r2SCAN + SOC gives tetragonal PtCs2Br2F4 in I4/mmm, #139 a valence-band spin splitting of 0.00 meV, a valence-band spin-splitting coefficient α of 0.00 eV Å, a conduction-electron spin splitting of 0.00 meV and a conduction-band spin-splitting coefficient α of 0.00 eV Å. r²SCAN gives monoclinic AlGa2Sr2 in C2/m, #12 a gallium 4s occupation number per atom of 1.3, a Ga 4s-band center vs. EF (occupied states) of -5.90 eV, a gallium 4p occupation number per atom of 2.7, a Ga 4p-band center vs. EF (occupied states) of -1.67 eV, an aluminum 3p occupation number per atom of 2.4 and an Al 3p-band center vs. EF (occupied states) of -2.54 eV.